Calculations on ordered TiSi0.75Ge0.25 [P2/m, no. 10] with DFT-PBEsol yield a density of states within about 0.2 eV of the Fermi level of 0.516 states/eV per atom.
Calculations on AuPd3In4 [P3m1, no. 156] with vdW-DF-C09 yield a density of states within about 0.2 eV of the Fermi level of 0.357 states/eV per atom.
With LDA (VWN), we obtain for Cd2SnSe2Te [P3m1, no. 156] a density of states within about 0.2 eV of the Fermi level of 0.142 states/eV per atom.
With revTPSS, we obtain for NaLaRuTaO6 [F-43m, no. 216] (remark: doubtful) a density of states within about 0.2 eV of the Fermi level of 0.290 states/eV per atom, a spin polarisation near the Fermi level of -80.27 % and a largest spin moment on one atom of 0.783 μB.
With rev-vdW-DF2, we obtain for CrSe2 [P-3m1] (-1.5% biaxial strain in the (0001) plane) a density of states within about 0.2 eV of the Fermi level of 0.584 states/eV per atom, a mean Fermi velocity of 3.573 10⁵ m/s, a spin polarisation near the Fermi level of 73.94 %, a largest spin moment on one atom of 2.442 μB, an energy relative to the unstrained cell of 3.525 meV/atom and a mean in-plane stress, positive in tension of -1.785 GPa.
Calculations on PtCoGeSi [Pmc21, no. 26] with DFT-r2SCAN yield a density of states within about 0.2 eV of the Fermi level of 0.196 states/eV per atom.
With DFT-PBE, we obtain for NiAgIn4 [I422, no. 97] (+1% (001) biaxial strain) a density of states within about 0.2 eV of the Fermi level of 0.499 states/eV per atom, an energy relative to the unstrained cell of 1.371 meV/atom and a mean in-plane stress, positive in tension of 1.044 GPa.
With AM05, we obtain for Pb2SnNbO6 [P4/mmm, no. 123] (under 10 GPa pressure) a density of states within about 0.2 eV of the Fermi level of 0.358 states/eV per atom.
Calculations on B2 VRu (+2% biaxial (001) strain at constant perpendicular cell length) with DFT (LDA) yield a density of states within about 0.2 eV of the Fermi level of 1.611 states/eV per atom, a mean Fermi velocity of 2.998 10⁵ m/s, an energy relative to the unstrained cell of 18.92 meV/atom and a mean in-plane stress, positive in tension of 11.35 GPa.
Calculations on YFe2 [Fd-3m, no. 227] with RPBE yield a density of states within about 0.2 eV of the Fermi level of 0.973 states/eV per atom, a spin polarisation near the Fermi level of -2.63 % and a largest spin moment on one atom of 1.799 μB. As measured, it has an ordered moment of 1.77 μB (MgCu2 type, for Fe).
Calculations on NiPt [Pm-3m, no. 221] with LAK yield a density of states within about 0.2 eV of the Fermi level of 1.415 states/eV per atom and a mean Fermi velocity of 3.704 10⁵ m/s.
Calculations on TiNbCo4Al2 [Pmm2] (+2% uniaxial strain along [001], other dimensions held) with RPBE yield a density of states within about 0.2 eV of the Fermi level of 0.966 states/eV per atom.
With DFT-PBE, we obtain for FeCoNi [Imm2, no. 44] (+3% biaxial (001) strain at constant perpendicular cell length) a density of states within about 0.2 eV of the Fermi level of 1.223 states/eV per atom, a mean Fermi velocity of 2.357 10⁵ m/s, a spin polarisation near the Fermi level of -74.18 %, a largest spin moment on one atom of 2.687 μB, an energy relative to the unstrained cell of 25.27 meV/atom and a mean in-plane stress, positive in tension of 11.47 GPa.
Calculations on TiRu [Pm-3m, no. 221] (with the lattice vectors of TiFe) with DFT-PBE yield a density of states within about 0.2 eV of the Fermi level of 0.263 states/eV per atom and a mean Fermi velocity of 7.618 10⁵ m/s.
With DFT-r2SCAN, we obtain for NiAg2In [P3m1, no. 156] (under 8 GPa pressure) a density of states within about 0.2 eV of the Fermi level of 0.488 states/eV per atom and a mean Fermi velocity of 5.891 10⁵ m/s.
Calculations on Ga2InPSb2 [P3m1, no. 156] (with the lattice vectors of Ga2InAsSb2) with DFT-PBEsol yield a density of states within about 0.2 eV of the Fermi level of 0.107 states/eV per atom.
Calculations on BiVTe4 [P2/m] (-1.2% biaxial strain in the (001) plane) with DFT-PBE yield a density of states within about 0.2 eV of the Fermi level of 0.553 states/eV per atom, a spin polarisation near the Fermi level of 36.89 % and a largest spin moment on one atom of 1.122 μB.
Calculations on FeCoMnNi [Pmmm, no. 47] (+2% [100] uniaxial strain) with DFT-PBE yield a density of states within about 0.2 eV of the Fermi level of 1.349 states/eV per atom, a mean Fermi velocity of 2.579 10⁵ m/s, a spin polarisation near the Fermi level of 37.89 % and a largest spin moment on one atom of 1.698 μB.
Calculations on ordered AuCl0.5Br0.5 [Amm2, no. 38] with DFT-PBEsol yield a density of states within about 0.2 eV of the Fermi level of 0.200 states/eV per atom and a mean Fermi velocity of 3.686 10⁵ m/s.
Calculations on Ag3Al [I4/mmm, no. 139] (with the lattice vectors of Hg3Al) with revTPSS yield a density of states within about 0.2 eV of the Fermi level of 0.299 states/eV per atom and a mean Fermi velocity of 8.898 10⁵ m/s.
With rev-vdW-DF2, we obtain for Ga4P [P-43m] a density of states within about 0.2 eV of the Fermi level of 0.365 states/eV per atom.
With RPBE, we obtain for InAuPdSn [F-43m, no. 216] a density of states within about 0.2 eV of the Fermi level of 0.520 states/eV per atom and a mean Fermi velocity of 7.457 10⁵ m/s.
Calculations on MnSe [P63/mmc, no. 194] (+2.4% (11-20) biaxial strain) with DFT-PBE (remark: not the ground state) yield a density of states within about 0.2 eV of the Fermi level of 0.691 states/eV per atom, a mean Fermi velocity of 3.923 10⁵ m/s, a spin polarisation near the Fermi level of 0.32 % and a largest spin moment on one atom of 3.768 μB.
Calculations on AlB2-type HfB2 (-1.5% [0001] uniaxial strain) with DFT-PBEsol yield a density of states within about 0.2 eV of the Fermi level of 0.093 states/eV per atom, an energy relative to the unstrained cell of 3.033 meV/atom and a uniaxial stress, positive in tension of -6.499 GPa.